PtAlSi (P4/nmm)
functional: r²SCAN
ΔHf: -0.76 eV atom⁻¹

tetragonal Ni₃As₄O₈ (P-42₁c)
functional: r2SCAN+U
volumetric mass density: 5.38 g/cc
E_compound − E_competing phases: 126 meV/atom

monoclinic Co₃NiIr₂ (C2/m)
functional: r²SCAN
elastic shear modulus: 108 GPa
modulus of elasticity: 284 GPa

cubic Sc₃TiRh₄SbTe₃ (P-43m)
functional: r2SCAN+rVV10
compression modulus: 132 GPa

LaCu6Ti8O24 (Pmmm)
functional: r²SCAN
remark: the magnetic order is undecided
net spin moment: 0.03 μ_B/atom

Ti3Mn2Si3 (P63/mcm)
functional: r²SCAN
volume: 13.6 A^3/atom

hexagonal InTa₂WSe₆ (P-6)
functional: the RPA on formation and cohesion (on r2SCAN's orbitals)
formation energy in the random phase approximation: -0.76 eV atom⁻¹
E_coh (RPA): 4.89 eV atom⁻¹

tetragonal TiW₂MnFe₅Al₃ (I-4m2), (211) facet, NSP calculation
functional: r²SCAN
remark: may be polar
surface energy: 3.73 J/m2

monoclinic CdIn₃GeN₅ (P2₁)
functional: r²SCAN
volume: 14.6 A^3/atom

Ba24IrSb7(BO3)8 (P-3m1), (11-22) surface
functional: r²SCAN
surface energy: 0.66 J/m2

cubic BaTbPt₄ (F-43m)
functional: r²SCAN
ΔHf: -0.93 eV atom⁻¹

cubic CaAg₆O₈ (Fm-3m)
functional: r²SCAN
net spin moment: 0.00 μ_B/atom